Simulation summary

* Zn2TiON2 [Cmc21]: r2SCAN meta-GGA electronic permittivity 5.87, lowest optical vibration at Γ 93 cm⁻¹, highest vibration at Γ, with the longitudinal shift 846 cm⁻¹, mean frequency of the polar vibrations 252 cm⁻¹
* CaTi2SnO6 [Amm2]: MPB, on r2SCAN with the gap of HSE06 shortest wavelength at which a waveguide's dispersion is anomalous 682 nm
* Li4MgPd6Ag4Si16 [F-43m], (331) face: r2SCAN meta-GGA surface energy 1.02 J/m²
* GaSi3C3N [Pm], (010) surface: r2SCAN meta-GGA ionization potential 5.02 eV
* YMg2Cr3S8 [R-3m], temperature: 300: Boltzmann equation in PBEsol (remark: without scattering by spins) mean lattice thermal conductivity at 300 K by the Boltzmann equation in PBEsol 8.45 W/(m K), lattice thermal conductivity in its worst direction at 300 K by the Boltzmann equation in PBEsol 8.20 W/(m K), ratio of the best direction's lattice thermal conductivity to the worst's at 300 K by the Boltzmann equation in PBEsol 1.09
* BeHgSi2As4 [I-4], temperature: 300: Boltzmann equation in PET-MAD, on a structure that the potential relaxed and DFT didn't mean lattice thermal conductivity at 300 K by the Boltzmann equation in a learned potential 11.41 W/(m K), lattice thermal conductivity in its best direction at 300 K by the Boltzmann equation in a learned potential 12.05 W/(m K), lattice thermal conductivity in its worst direction at 300 K by the Boltzmann equation in a learned potential 10.14 W/(m K), ratio of the best direction's lattice thermal conductivity to the worst's at 300 K by the Boltzmann equation in a learned potential 1.19, mean lattice thermal conductivity with one isotope of each element at 300 K by the Boltzmann equation in a learned potential 11.49 W/(m K), mean width of the phonons, as a share of their frequency, at 300 K by the Boltzmann equation in a learned potential 0.60 %
* ErZnAsO [P4/nmm]: r2SCAN+rVV10 density 8.13 g/cm³, energy above competing phases -31 meV/atom
* filled skutterudite SrFe4Sb12: r2SCAN+DMFT at 600 K with no U on the anions and a fixed double counting, paramagnetic, from the conductivity under 0.5 eV plasma energy of the conductivity under 0.5 eV by DMFT 2.16 eV